HISS predicts that the Al3B2As5(100) surface (Imm2) (t_film = 7.4 Å) has an EA of 4.50 eV.

PET-OMat-S (machine-learned potential) predicts that an As_Te center (4-fold site) in AuInTe2 (P2_1) (1-in-16 replacement) has an energy of substitution of 0.82 eV.

PET-OMat-S (machine-learned potential) predicts that Pt substituting for Ni in FeCoNi (Imm2) (1 in 9) has an energy of substitution of -0.25 eV.

PBEsol gives ordered Cd0.25Zn0.75S0.5Se0.5 (Amm2) (remark: doubtful) a direction-averaged optical dielectric constant of 6.903 and an isotropically averaged refractive index n(λ → ∞) of 2.627.

LDA gives a Fe_Ga center in V2GaC MAX phase (1-in-8 replacement) (remark: doubtful: it includes the strain energy of another functional's geometry) an energy of substitution of 1.48 eV.

TM predicts that a neutral V_Ge center (site 2 of 2) in Zn3Ga2Ge3N8 (P-4) (supercell size: 32 atoms) (remark: doubtful: the moment doesn't fit the electron count, so bands are partly filled on this k-mesh) has a total spin moment per cell of 3.889 μB and a maximum local spin moment of 0.487 μB.

DD-r²SCANH predicts that Cl substituting for F (site 3 of 3) in BaSn2F5I (Pmma) (1 in 20) has a calculated width of the largest electronic gap close to E_F of 4.188 eV and a calculated gap between the highest occupied and lowest unoccupied levels of 4.188 eV.

optB86b-vdW gives an Ag_W center in wolframite-type MgWO4 (P2/c) (1-in-4 replacement) a total spin moment per cell of 0.999 μB and a maximum local spin moment of 0.318 μB.

HSE12 predicts that Pd2AsTe (P21/c) has a D(E) averaged from about 0.4 eV below to about 0.4 eV above E_F of 0.343 states/eV per atom.

SevenNet-0 (machine-learned potential) predicts that Hf4VGa3 (I4/mcm) has an atomic volume of 18.4 Å³/atom.

HSE06 gives Ta2VO6 (C2/m) a lattice parameter a of 9.880 Å, a unit-cell edge length b of 3.744 Å, a length of lattice vector c of 6.824 Å, a mass density of 7.471 g/cm³, an average nearest-neighbor distance of 1.891 Å and a conventional unit cell angle β of 116.4 degrees.

PET-OMAD-S (machine-learned potential) gives C substituting for Se (site 1 of 4) in 4Hc-TaSe2 (P63mc) (1 in 24) (remark: doubtful: it includes the strain energy of another functional's geometry) an energy of substitution of 2.78 eV.

r2SCAN predicts that P substituting for N in RuCd2C6N6 (P-31m) (1 in 18) (remark: doubtful: the cell isn't fully relaxed) has an energy of substitution of 2.64 eV.

PET-OMat-S (machine-learned potential) gives Ir4CoRu4 (Imm2) a G_VRH of 201.2 GPa, a Hill Young's modulus E_H of 493.1 GPa, a maximum phonon frequency at Γ (simulation cell) of 222.4 1/cm, an Ir4Co5–Ir4Ru5 mixing energy (I4/mmm endmembers as reference) of 18.45 meV per atom, a Poisson's ratio (Voigt–Reuss–Hill average) of 0.226 and an isotropic aggregate V_P of 5.864 km s⁻¹.

PBEsol gives a thin film exposing the (110) face of CaYPt2 (ca. 10 Å thick, in the ordered crystal's own setting) a lattice parameter a of 5.764 Å, a unit-cell edge length b of 10.56 Å, an average nearest-neighbor distance of 2.795 Å and a height difference Δz between the highest and lowest atoms of 8.838 Å.

PBEsol predicts that a Cu_Cr center in TaCrB4 (P6/mmm) (1-in-4 replacement) has a lattice parameter a of 3.048 Å, a length of lattice vector c of 6.237 Å, a ⟨d⟩ from the doped site to its 12 NNs of 2.317 Å and an atomic volume change ΔΩ/Ω_0 of 1.163 %.

PET-OMat-S (machine-learned potential) gives a neutral Se vacancy in TlCuMnSe2 (I-4m2) (25-atom cell, from the pure elements) (remark: not the ground state) a ΔE_f of 2.60 eV.

HSE06 predicts that the WPd4(001) surface (I4/m) (t_film = 7.6 Å) has a calculated electronic band gap of 0.00 eV.

HSE06 predicts that a 2D sheet of V2MnBr6 (C2/m) (layer count 1) (remark: not the ground state) has a net magnetic moment μ of 1.22 μB/atom.

LDA predicts that a neutral Zn_Hg center (site 2 of 3) in Hg3Zn3Se2Te4 (Pmm2) (24-atom supercell, referenced to the pure elements) (remark: doubtful: it includes the strain energy of another functional's geometry) has a ΔE_f of -0.46 eV.

HSE06 gives Rh4Pt5 (I4/mmm) a D(E) averaged from about 0.2 eV below to about 0.2 eV above E_F of 1.283 states/eV per atom.

r2SCAN predicts that Sc4RhPd3 (P4/mmm) has an atomic volume of 17.5 Å³/atom.

MACE-MPA-0+D3(BJ) (machine-learned potential) predicts that a 2D sheet of HgB2C8N8 (P-3m1) (2-layer) has a cleavage energy of 0.51 J/m2.

HSE06 predicts that a neutral Sn_Cu center (site 1 of 2) in AgCu4AuSn2 (Amm2) (32-atom supercell, referenced to the pure elements) (remark: doubtful: it includes the strain energy of another functional's geometry) has a ΔE_f of 1.54 eV.